Q: What does r²SCAN give for Ag₆Se₂S [P4₂/mnm, tetragonal]?
A: The average Ag Bader charge is 0.31 e, the average Se Bader charge is -0.55 e and the average S Bader charge is -0.73 e.

Q: What does r²SCAN give for Pt₃Ir [R-3m, rhombohedral]?
A: The average Ir Bader charge is 0.11 e and the average Pt Bader charge is -0.04 e.

Q: What does r²SCAN give for Eu₂LiH₄ [I4/mmm, tetragonal]?
A: The average Li Bader charge is 0.86 e, the average Eu Bader charge is 1.13 e and the average H Bader charge is -0.78 e.

Q: What does r²SCAN give for Sn₂VNb₅ [P-4m2, tetragonal]?
A: The average Nb Bader charge is 0.30 e, the average V Bader charge is 0.52 e and the average Sn Bader charge is -1.02 e.

Q: What does r²SCAN give for SnPd₆Cr [P4/mmm, tetragonal]?
A: The average Cr Bader charge is 1.02 e, the average Pd Bader charge is -0.32 e and the average Sn Bader charge is 0.88 e.

Task: estimate the r²SCAN result for IrTi₃ [Fm-3m, cubic].
Answer: average Ti Bader charge 1.07 e and average Ir Bader charge -3.22 e

Q: What does r²SCAN give for SnAg₂Ca₅ [I4/mcm, tetragonal]?
A: The average Ca Bader charge is 1.29 e, the average Ag Bader charge is -1.84 e and the average Sn Bader charge is -2.76 e.

Q: What does r²SCAN give for Ba2Au7In [P-4m2]?
A: The average Ba Bader charge is 1.40 e, the average Au Bader charge is -0.48 e and the average In Bader charge is 0.57 e.

Task: estimate the r²SCAN result for Ga₃Ru₂Ca₂ [C2/m, monoclinic].
Answer: average Ca Bader charge 1.35 e, average Ru Bader charge -1.14 e and average Ga Bader charge -0.14 e

Q: What does r²SCAN give for Pt₃PdSr₂As₄ [P-4m2, tetragonal]?
A: The average Sr Bader charge is 1.44 e, the average Pd Bader charge is -0.28 e, the average Pt Bader charge is -0.73 e and the average As Bader charge is -0.10 e.

Task: estimate the r2SCAN+rVV10 result for Rb2BeI4 [P21/m].
Answer: average Rb Bader charge 0.84 e, average Be Bader charge 1.62 e and average I Bader charge -0.82 e

Task: estimate the r2SCAN+rVV10 result for C₁₆H₁₄N₂O₁₀ [P-1, triclinic].
Answer: average C Bader charge 0.47 e, average H Bader charge 0.42 e, average O Bader charge -1.24 e and average N Bader charge -0.50 e

Task: estimate the r2SCAN+U+rVV10 result for FeRbCsCl₄ [P-1, triclinic].
Answer: average Cs Bader charge 0.88 e, average Rb Bader charge 0.86 e, average Fe Bader charge 1.28 e and average Cl Bader charge -0.76 e

Task: estimate the r²SCAN result for LaB₂O₄F [Pbca, orthorhombic].
Answer: average La Bader charge 2.34 e, average B Bader charge 2.43 e, average O Bader charge -1.60 e and average F Bader charge -0.81 e

Task: estimate the r2SCAN+rVV10 result for SrAl2SiS6 [C2/c].
Answer: average Sr Bader charge 1.60 e, average Al Bader charge 2.36 e, average Si Bader charge 2.68 e and average S Bader charge -1.50 e

Q: What does r2SCAN+rVV10 give for C4H6S4 [P21/c]?
A: The average C Bader charge is -0.36 e, the average H Bader charge is 0.08 e and the average S Bader charge is 0.24 e.

Q: What does r²SCAN give for SnIn₄Mg₇ [P-3m1, trigonal]?
A: The average Mg Bader charge is 1.00 e, the average In Bader charge is -1.40 e and the average Sn Bader charge is -1.40 e.

Q: What does r²SCAN give for MgCuAcSe₃ [P2₁/m, monoclinic]?
A: The average Cu Bader charge is 0.28 e, the average Mg Bader charge is 1.69 e, the average Ac Bader charge is 1.99 e and the average Se Bader charge is -1.32 e.

Q: What does r²SCAN give for Nb₄Sr₂Li₂O₁₃ [I4/mmm, tetragonal]?
A: The average Li Bader charge is 0.91 e, the average Sr Bader charge is 1.64 e, the average Nb Bader charge is 2.90 e and the average O Bader charge is -1.29 e.

Q: What does r2SCAN+rVV10 give for La4BiSb2Se [P2/m]?
A: The average La Bader charge is 1.58 e, the average Bi Bader charge is -1.57 e, the average Sb Bader charge is -1.66 e and the average Se Bader charge is -1.43 e.

Q: What does r2SCAN+rVV10 give for GeTaS₃ [Pnma, orthorhombic]?
A: The average Ge Bader charge is 0.91 e, the average Ta Bader charge is 1.94 e and the average S Bader charge is -0.95 e.

Task: estimate the r²SCAN result for Ga₆IrCoBa₂ [R-3m, rhombohedral].
Answer: average Ba Bader charge 1.13 e, average Co Bader charge -0.62 e, average Ir Bader charge -1.41 e and average Ga Bader charge -0.04 e

Q: What does r²SCAN give for Ir₄ScGe₂ [P4₂/mnm, tetragonal]?
A: The average Sc Bader charge is 1.71 e, the average Ir Bader charge is -0.61 e and the average Ge Bader charge is 0.37 e.

Q: What does r²SCAN give for AgMg₃Ca₂ [P6₃/mmc, hexagonal]?
A: The average Ca Bader charge is 1.26 e, the average Mg Bader charge is 0.16 e and the average Ag Bader charge is -2.99 e.